DFT results

Formula  Space group  Case  Theory  Remark  Result
one rhenium atom on free-standing monolayer 1H-TaS2 with one tantalum vacancy  -  where it lands  rev-vdW-DF2  -  Q_B(Re) 0.91 e; atomic moment of rhenium by Hirshfeld analysis 0.00 μ_B; total magnetization 0 μ_B; closest Re–S distance 2.19 Å
one Re atom on free-standing graphene with a divacancy whose 4 rim atoms are replaced by N  -  where it lands  r2SCAN+rVV10  -  Q_B(Re) 1.58 e; atomic moment of rhenium by Hirshfeld analysis 2.64 μ_B; total magnetization 3 μ_B; closest Re–N distance 1.98 Å
niobium  Im-3m  Re on Nb's site at the top of the slip by 1/2[1-11] on (110)  r2SCAN meta-GGA  -  Bader charge of Re at the site nearest the fault plane -1.55 e; nearest-neighbor distance of Re on the site nearest the fault plane 2.694 Å; rhenium Bader net charge away from the fault (bulk-like site) -1.58 e; Re nearest-neighbour distance far from the fault plane 2.794 Å; relaxation volume at a bulk-like site far from the fault plane -4.3 Å³
an extra Re atom in amorphous Ta2N  -  relaxed from the largest voids, mean over sites  r2SCAN meta-GGA  a learned potential made the glass  net Bader charge on Re at the saddle point of the lowest-barrier jump -0.64 e; V_Bader(Re) at the lowest-barrier saddle point 19.8 Å³; m_Re at the transition state (TS) of the lowest-barrier hop 0.0 μ_B; nearest-neighbor distance of Re at the saddle point of the lowest-barrier hop 2.14 Å
ruthenium  P6_3/mmc  Re on Ru's site at the top of the slip by 1/3[-12-10] on (10-10)  r2SCAN meta-GGA  -  Bader charge of Re at the site nearest the fault plane 0.32 e; nearest-neighbor distance of Re on the site nearest the fault plane 2.556 Å; rhenium Bader net charge away from the fault (bulk-like site) 0.35 e; Re nearest-neighbour distance far from the fault plane 2.641 Å; relaxation volume at a bulk-like site far from the fault plane 1.1 Å³
one Re atom on free-standing monolayer 1H-MoS2 with one S vacancy in the upper face  -  where it lands from above  r2SCAN+rVV10  -  Q_B(Re) 0.22 e; atomic moment of rhenium by Hirshfeld analysis 2.70 μ_B; total magnetization 3 μ_B; closest Re–Mo distance 2.62 Å
amorphous WN with one added Re atom  -  relaxed from the largest voids, mean over sites  r2SCAN meta-GGA  a learned potential made the glass  Bader partial charge of rhenium at rest, not at the saddle point 0.79 e; atomic volume of Re at its relaxed site from Bader analysis 14.6 Å³; magnetic moment of Re at rest 0.0 μ_B; nearest-neighbor distance of Re in the relaxed structure 2.03 Å
gaseous methyltrioxorhenium (ReO3Me)  -  Re atom (bonded to 3 O and C), isolated molecule  r2SCAN on r2SCAN+rVV10 geometries  -  ground-state Bader charge of Re 2.36 e; Bader charge on core-ionised Re, counting the hole's positive charge 1.96 e
bare Re(0001)  -  surface Re atom (bonded to 12 Re; 2.1 Å below the surface's top heavy atom; one of 16 alike)  r2SCAN on r2SCAN+rVV10 geometries  -  ground-state Bader charge of Re 0.08 e; Bader charge on core-ionised Re, counting the hole's positive charge -0.45 e
one Re atom on free-standing monolayer 1H-WSe2 with one W vacancy  -  where it lands from above  r2SCAN+rVV10  -  Q_B(Re) 0.71 e; atomic moment of rhenium by Hirshfeld analysis 0.43 μ_B; total magnetization 1 μ_B; closest Re–Se distance 2.48 Å; closest Re–W distance 3.17 Å